DFT results

When LiAu7 (Im-3m) is calculated with r2SCAN, the formation energy per atom is -0.13 eV/atom.
We ran r2SCAN on Fe2As (P2_1/c) and found that its formation energy per atom is 0.05 eV/atom.
When Cu2TiCl6 (R-3) is calculated with HSE06, the formation energy per atom is -1.21 eV/atom.
We ran r2SCAN+rVV10 on LiBiTe2 (I4_1/amd) and found that its formation energy per atom is -0.56 eV/atom.
We ran PBE+U on zircon-type YCrO4 and found that its formation energy per atom is -2.78 eV/atom.
We ran PBE on Ba3Ir2O9 (R-3m) and found that its formation energy per atom is -1.69 eV/atom.
When Li4Fe3GaO8 (R-3m) is calculated with r2SCAN+U, the formation energy per atom is -2.00 eV/atom.
We ran r2SCAN on Na2CuMgF6 (P21/c) and found that its formation energy per atom is -2.90 eV/atom.
Experimentally, KHSO4 (α, orthorhombic, Pbca) has a formation enthalpy of -1161 kJ/mol. When KHSO4 (P2_12_12_1) is calculated with r2SCAN+rVV10, the formation energy per atom is -1.69 eV/atom.
When Rb4RuO4 (C2/m) is calculated with r2SCAN, the formation energy per atom is -1.36 eV/atom.
When Rb2PdH6 (Fm-3m) is calculated with r2SCAN+rVV10, the formation energy per atom is -0.29 eV/atom.
When Li2CrReO6 (R3) is calculated with r2SCAN+U, the formation energy per atom is -2.14 eV/atom.